When Mg3O7Zn4 [R3m] (R3m order with 29% unlike pairs) is calculated with PBE, the unit-cell edge length a is 3.269 Å, the lattice parameter c is 55.84 Å, the theoretical density is 4.303 g/cm3 and the nearest-neighbor distance averaged over all atoms is 1.995 Å. When K3MnNiO4 [Cmcm] is calculated with PBE+U, the unit-cell edge length a is 6.236 Å, the b is 9.195 Å and the lattice parameter c is 10.99 Å. We ran PBE+D3(BJ) on WReTe4 [P21/m] (at 6 GPa) and found that its unit-cell edge length a is 6.183 Å, its b is 3.389 Å, its lattice parameter c is 12.88 Å, its theoretical density is 10.90 g/cm3, its nearest-neighbor distance averaged over all atoms is 2.686 Å and its average of the 3 shortest interatomic distances from the Te site is 2.711 Å. When GaGe2SbTe5 [P3m1] (-1% biaxial strain in the (0001) plane) is calculated with rev-vdW-DF2, the unit-cell edge length a is 4.152 Å, the lattice parameter c is 16.90 Å, the theoretical density is 6.414 g/cm3, the nearest-neighbor distance averaged over all atoms is 2.916 Å, the distance from antimony to the closest atom in its first coordination shell is 2.994 Å and the longest Sb–X distance (X = first-shell neighbor) is 3.178 Å. When GaTe2Tl [P4/mmm] is calculated with PBEsol, the unit-cell edge length a is 6.092 Å, the lattice parameter c is 3.098 Å, the theoretical density is 7.645 g/cm3 and the nearest-neighbor distance averaged over all atoms is 3.098 Å. We ran LDA on a 2D form of Bi3S2Sb3SeTe6 and found that its unit-cell edge length a is 7.218 Å, its nearest-neighbor distance averaged over all atoms is 2.905 Å, its thickness t measured between outermost atomic centres is 7.297 Å, its distance from antimony to the closest atom in its first coordination shell is 2.959 Å and its longest Sb–X distance (X = first-shell neighbor) is 3.121 Å. When L12 MnPt3 [Pm-3m] is calculated with PBE, the unit-cell edge length a is 3.926 Å, the theoretical density is 17.57 g/cm3 and the nearest-neighbor distance averaged over all atoms is 2.776 Å. Experiment gives it a = 3.89 Å (Cu3Au type, X-ray diffraction). When Be2Gd2O5 [C2/c] is calculated with PBE+U, the unit-cell edge length a is 7.562 Å, the b is 7.156 Å, the lattice parameter c is 7.185 Å and the conventional unit cell angle β is 91.30 deg. When ordered MgS0.5Te0.5 [P3m1] (+2% biaxial strain in the (11-20) plane) is calculated with PBEsol, the unit-cell edge length a is 4.322 Å, the lattice parameter c is 7.074 Å, the theoretical density is 3.083 g/cm3, the nearest-neighbor distance averaged over all atoms is 2.548 Å, the distance from tellurium to the closest atom in its first coordination shell is 2.728 Å and the longest Te–X distance (X = first-shell neighbor) is 2.820 Å. We ran r²SCAN on Cd2Zn2S3Se [R3m] (+3% uniaxial strain along [0001]) and found that its unit-cell edge length a is 3.969 Å, its lattice parameter c is 82.48 Å, its theoretical density is 4.698 g/cm3, its nearest-neighbor distance averaged over all atoms is 2.448 Å, its distance from cadmium to the closest atom in its first coordination shell is 2.526 Å and its longest Cd–X distance (X = first-shell neighbor) is 2.652 Å. When C2TaW3 [P63/mmc] (at 4 GPa) is calculated with PBEsol, the unit-cell edge length a is 2.990 Å, the lattice parameter c is 19.48 Å, the theoretical density is 16.65 g/cm3, the nearest-neighbor distance averaged over all atoms is 2.245 Å, the distance from carbon to the closest atom in its first coordination shell is 2.089 Å and the longest C–X distance (X = first-shell neighbor) is 2.166 Å. We ran PBE+D3(BJ) on InGa3Se3S [P3m1] (+1% biaxial strain in the (0001) plane) and found that its unit-cell edge length a is 3.826 Å, its lattice parameter c is 15.88 Å, its theoretical density is 4.892 g/cm3, its nearest-neighbor distance averaged over all atoms is 2.498 Å, its distance from indium to the closest atom in its first coordination shell is 2.616 Å and its longest In–X distance (X = first-shell neighbor) is 2.619 Å. We ran PBE+D3(BJ) on HfSSe [P3m1] (+0.5% biaxial strain in the (0001) plane) and found that its unit-cell edge length a is 3.674 Å, its lattice parameter c is 5.913 Å, its theoretical density is 6.954 g/cm3, its nearest-neighbor distance averaged over all atoms is 2.583 Å, its distance from selenium to the closest atom in its first coordination shell is 2.672 Å and its longest Se–X distance (X = first-shell neighbor) is 2.672 Å. When GeSiO4 [Cmmm] (-0.75% uniaxial strain along [100]) is calculated with PBEsol, the unit-cell edge length a is 6.017 Å, the b is 6.125 Å, the lattice parameter c is 2.793 Å, the theoretical density is 5.315 g/cm3, the nearest-neighbor distance averaged over all atoms is 1.803 Å and the distance from silicon to the closest atom in its first coordination shell is 1.785 Å. We ran PBE on 4H-CSi [P63mc] (at 10 GPa) and found that its unit-cell edge length a is 3.050 Å, its lattice parameter c is 9.982 Å, its theoretical density is 3.312 g/cm3, its nearest-neighbor distance averaged over all atoms is 1.867 Å, its distance from carbon to the closest atom in its first coordination shell is 1.866 Å and its longest C–X distance (X = first-shell neighbor) is 1.877 Å. Experiment gives CSi (4H, P63mc) at ambient pressure a = 3.073, c = 10.053 Å (300 K, X-ray diffraction) and a density of 3.2 g/cm³. When O4TaY [P-4m2] is calculated with PBE, the unit-cell edge length a is 3.589 Å, the lattice parameter c is 5.412 Å, the theoretical density is 7.952 g/cm3 and the nearest-neighbor distance averaged over all atoms is 2.105 Å. Experimentally, O4TaY (phase not stated) has a density of 7.5 g/cm³ (Nb-activated phosphor).